gaseous Zr(SH)4 (name: tetrakis(sulfanyl)zirconium) was studied in ωB97X-D3(BJ), where its distance between the central Zr atom and a coordinating S atom equals 2.410 Å, its smallest ∠(S–Zr–S) equals 109 ° and its ∠(S–Zr–S)_max equals 110 °.